Computed values

Formula  Symmetry  System  Functional  Remark  Result  lab value
Ag9GaSn2  P-3m1  -  PET-MAD-S 1.6 (machine-learned potential)  -  vt (polycrystal) 1.244 km/s; θD from the mean sound velocity 158.9 K  -
AlGaSb2 (11-20)  R3m  6.6 Å slab  PBE+D3(BJ)  -  workfunction 4.7 eV  -
Al2AsBi  R3m  -  hybrid DFT (HSE06)  -  calculated Eg^dir 0.338 eV  -
HfTh3Pd12  P-3m1  neutral Th vacancy (site 1 of 2), 32-atom cell  DFT (r2SCAN)  -  density of states within about 0.4 eV of the Fermi energy 0.262 states/eV per atom  -
hexagonal yttrium oxide (0001)  P-3m1  11.8 Å slab  DFT (PBE)  -  EA 2.2 eV  Y2O3 (Ia-3): electron affinity 1.84 eV
Al5Sb4Bi  I-4m2  neutral Al interstitial, 50-atom cell, from the pure elements  DFT-LDA  doubtful: it includes the strain energy of another functional's geometry  E_form 1.5 eV  -
NbS4Se2W2  Cm  ultrathin sheet, thickness of 2 layers  PBE+D3(BJ)  doubtful  workfunction 5.8 eV  -
S3Se5Sn2Ta2  -  ultrathin sheet  DFT (r2SCAN)  doubtful  workfunction 5.3 eV  -
YCoO3  R-3c  (11-20) surface, 8.0 Å film  DFT (PBEsol)  doubtful: the gap is so narrow that the bands may be crossed or inverted  calculated band-gap energy 0.0 eV  -
AgCoGe2  Pmc21  -  DFT (PBE)  -  volume 16 A^3/atom  -
A7 antimony (0001)  -  11.0 Å slab  DFT (PBE)  -  workfunction 4.2 eV  Sb (R-3m): work function 4.7 eV
Pb5S4Se  Immm  (100) surface, 6.4 Å film  AM05  doubtful: it includes the strain energy of another functional's geometry  surface formation energy 0.6 J m-2  -